Computed values

[r2SCAN] Ti2AuGa (Cmmm): Vzz(Ti) = 2.34 ×10²¹ V/m², (Vxx − Vyy)/Vzz at the Ti site = 0.08, Ti quadrupolar coupling magnitude = 14.0 MHz, highest nuclear quadrupole resonance frequency of titanium = 3.00 MHz, Vzz(Ga) = -8.51 ×10²¹ V/m², (Vxx − Vyy)/Vzz at the Ga site = 0.13
[r2SCAN] Al4Au4Ba (P42/nmc): number of electrons in occupied 5p states per Ba atom = 6.0, band center ε_5p − EF of occupied Ba states = -13.63 eV, number of electrons in occupied 5d states per Au atom = 9.6, band center ε_5d − EF of occupied Au states = -5.40 eV, number of electrons in occupied 3p states per Al atom = 2.4, band center ε_3p − EF of occupied Al states = -3.52 eV
[r²SCAN+rVV10] HgI4Zr2 (C2/m): number of electrons in occupied 5d states per Hg atom = 10, Hg 5d-band center vs. VBM (occupied states) = -6.07 eV, number of electrons in occupied 4d states per Zr atom = 3.2, Zr 4d-band center vs. VBM (occupied states) = -2.15 eV, number of electrons in occupied 5p states per I atom = 5.2, I 5p-band center vs. VBM (occupied states) = -4.10 eV
[r²SCAN shifted to the HSE06 gap] EuGe2InO7 (C2): RI at 589 nm (15° from the c axis) = 1.75, real part of the refractive index for E ∥ b at 589 nm = 1.80, refractive index at 589 nm in a direction 26° from the a axis = 1.81